Computed values

AlB2-type VB2 (space group P6/mmm)
functional: PBE
lowest zone-centre optic mode frequency (negative when imaginary): 471.1 cm^-1

Na2PtO6 (space group #148)
functional: PET-OMat-S (machine-learned potential)
lowest zone-centre optic mode frequency (negative when imaginary): 82.41 cm^-1

HfTaNbN3 (space group Imm2)
functional: PET-OMat-S (machine-learned potential)
lowest zone-centre optic mode frequency (negative when imaginary): -87.12 cm^-1

ordered Sc0.5In0.5N (space group #123), +0.75% uniaxial strain along [001]
functional: PBE
lowest zone-centre optic mode frequency (negative when imaginary): 145.4 cm^-1

ordered Mg0.5Zn0.5Se (space group #156), +1.6% biaxial strain in the (0001) plane
functional: PET-MAD-S 1.6 (machine-learned potential)
lowest zone-centre optic mode frequency (negative when imaginary): 58.15 cm^-1

wurtzite zinc telluride (space group #186)
functional: PBEsol
lowest zone-centre optic mode frequency (negative when imaginary): 44.17 cm^-1

Be2C (space group Fm-3m)
functional: AM05
lowest zone-centre optic mode frequency (negative when imaginary): 660.4 cm^-1

tin(IV) selenide (SnSe2), two-dimensional structure
functional: PBE
lowest zone-centre optic mode frequency (negative when imaginary): 105.3 cm^-1

In2AlP2As (space group #156)
functional: MACE-MPA-0 (machine-learned potential)
lowest zone-centre optic mode frequency (negative when imaginary): 46.28 cm^-1

B3P2As (space group #119), -1% uniaxial strain along [100]
functional: GFN1-xTB (tight binding)
lowest zone-centre optic mode frequency (negative when imaginary): 190.4 cm^-1

Al2NP (space group P-4m2)
functional: PBE+D3(BJ)
lowest zone-centre optic mode frequency (negative when imaginary): 211.8 cm^-1

ordered ZnTe0.5S0.5 (space group #115)
functional: PBEsol
lowest zone-centre optic mode frequency (negative when imaginary): 67.39 cm^-1